Within PBEsol, SnGeSi2O8 (Pm) is found to have a mean atomic volume of 9 Å³ per atom.